Calculated properties

1. Pb2SnSe2Te (space group Imm2): PET-MAD-S 1.6 (machine-learned potential) ΔHf -0.52 eV atom⁻¹
2. Ag2Ga2SSe3 (space group P3m1): PBE+D3(BJ) ΔHf -0.08 eV atom⁻¹
3. RuCo2TiSi4 (space group R-3m): BLYP (remark: doubtful: it includes the strain energy of another functional's geometry) ΔHf -0.20 eV atom⁻¹
4. Ga4NP2As (space group R3m): PBE ΔHf -0.22 eV atom⁻¹